First-principles data

When AlCo4Fe3 [P4/mmm] is calculated with r2SCAN meta-GGA, the largest atomic moment is 3.07 μB, the magnetisation is 1.90 T, the size of the spin polarisation at Fermi level is 74 % and the lead of parallel spins over the best other order is 250 meV per magnetic atom.
When the Ru2ZrHf (331) surface [Fm-3m] is calculated with r2SCAN meta-GGA, the surface energy is 2.6 J/m².
We ran DFT (PBEsol) on the Zr5N2 (31-1) surface [C2/c] and found that its surface energy is 2.2 J/m².
When PbSbO2I [Cmcm] is calculated with HSE06+D3, the volume is 21 Å³ per atom.